Calculated properties

With SevenNet-l3i5 (machine-learned potential), we obtain for NbTaSnO₆ [No. 8] (-0.5% biaxial strain in the (001) plane) an energy relative to the unstrained cell of 0.430 meV/atom and a mean in-plane stress, positive in tension of -0.921 GPa.
Calculations on CaYPt2 [P4/mmm] (+1.5% uniaxial strain along [001]) with PET-OMat-S (machine-learned potential) yield an energy relative to the unstrained cell of 1.073 meV/atom and a uniaxial stress, positive in tension of 1.080 GPa.
With PBEsol, we obtain for Al₂MgO₄ spinel (-0.8% biaxial strain in the (111) plane) an energy relative to the unstrained cell of 1.811 meV/atom and a mean in-plane stress, positive in tension of -3.531 GPa.
Calculations on orthorhombic AlAgO₂ (+1.2% shear strain between [001] and [010]) with r2SCAN yield an energy relative to the unstrained cell of 0.214 meV/atom and a shear stress of 0.451 GPa.
Calculations on Ru₄Sr₂Ge₂AsP [No. 38] (+2% biaxial strain in the (100) plane) with HSEsol+SOC yield an energy relative to the unstrained cell of 9.155 meV/atom and a mean in-plane stress, positive in tension of 3.889 GPa.
With r2SCAN, we obtain for InPS₃Se [No. 1] (+1.5% uniaxial strain along [001]) an energy relative to the unstrained cell of 0.594 meV/atom and a uniaxial stress, positive in tension of 0.504 GPa.
With GFN1-xTB (tight binding), we obtain for GaAlP2 [I-42d] (-1.5% biaxial strain in the (001) plane) an energy relative to the unstrained cell of 3.333 meV/atom and a mean in-plane stress, positive in tension of -1.657 GPa.
Calculations on Zn4SSe3 [Cm] (-1% biaxial strain in the (001) plane) with r2SCAN yield an energy relative to the unstrained cell of 1.450 meV/atom and a mean in-plane stress, positive in tension of -1.070 GPa.